Cu2O in Pn-3m, No. 224, chlorine interstitial, optimal growth conditions for doping, Cl at -1.21 eV on a chemical-potential scale where the pure element is 0 by r²SCAN with HSE06 band edges (remark: a lower state may be missing; not checked against measurements) -> defect formation energy ΔHD,q (q = 0, EF = EV) 1.89 eV, defect formation energy ΔHD,q (q = -1, EF = EV) 3.14 eV, defect formation energy at mid-gap 1.89 eV
4H-SiC in P63mc, Sn on Si's site, on the 2b site with 4 C neighbours at a mean 1.89 Å, in the growth that favours it most, with chemical potentials relative to the elements of 0 eV for Sn and -0.59 eV for Si by r²SCAN with HSE06 band edges (remark: not checked against measurements) -> defect formation energy ΔHD,q (q = 0, EF = EV) 2.44 eV, defect formation energy at mid-gap 2.44 eV
diamond-cubic Ge, hydrogen interstitial, optimal growth conditions for doping, H at -0.71 eV on a chemical-potential scale where the pure element is 0 by r²SCAN with HSE06 band edges (remark: an unsure finite-size correction; not checked against measurements) -> defect formation energy ΔHD,q (q = +1, EF = EV) 1.84 eV, defect formation energy ΔHD,q (q = 0, EF = EV) 2.44 eV, defect formation energy ΔHD,q (q = -1, EF = EV) 2.68 eV, defect formation energy at mid-gap 2.22 eV
zinc-blende CdS in F-43m, P on S's site, in the growth that favours it most, with chemical potentials relative to the elements of -0.27 eV for P and -1.54 eV for S by r²SCAN with HSE06 band edges (remark: the defect may not keep this charge in a larger cell; an unsure finite-size correction; not checked against measurements) -> defect formation energy ΔHD,q (q = +3, EF = EV) 0.78 eV
2H-MoS2 in P63/mmc, No. 194, substitutional sodium on the molybdenum site, under the most favourable growth conditions for the dopant, Δμ_Na = -1.89 eV and Δμ_Mo = -2.72 eV relative to the elemental phases by r²SCAN+rVV10 with HSE06 band edges (remark: not checked against measurements) -> defect formation energy ΔHD,q (q = 0, EF = EV) 4.73 eV, defect formation energy ΔHD,q (q = -1, EF = EV) 4.97 eV, defect formation energy at mid-gap 4.23 eV
alpha-Al2O3, substitutional zinc on the aluminum site, under the most favourable growth conditions for the dopant, Δμ_Zn = -2.65 eV and Δμ_Al = -6.62 eV relative to the elemental phases by r²SCAN with HSE06 band edges + a polaron self-interaction correction (remark: not checked against measurements) -> defect formation energy ΔHD,q (q = 0, EF = EV) 2.15 eV
α-GeTe in R3m, interstitial Al, in the growth that favours it most, with chemical potentials relative to the elements of -1.22 eV for Al by r²SCAN+rVV10 with HSE06 band edges (remark: a lower state may be missing; not checked against measurements) -> defect formation energy ΔHD,q (q = +3, EF = EV) 2.07 eV, defect formation energy ΔHD,q (q = +2, EF = EV) 2.46 eV, defect formation energy ΔHD,q (q = +1, EF = EV) 2.39 eV, defect formation energy ΔHD,q (q = 0, EF = EV) 2.78 eV
rhombohedral Sb2Te3 in R-3m, No. 166, substitutional iron on the antimony site, under the most favourable growth conditions for the dopant, Δμ_Fe = -0.1 eV and Δμ_Sb = -0.18 eV relative to the elemental phases by r²SCAN+rVV10 with HSE06 band edges (remark: an unsure finite-size correction; the defect may not keep this charge in a larger cell; not checked against measurements) -> defect formation energy ΔHD,q (q = -2, EF = EV) 1.18 eV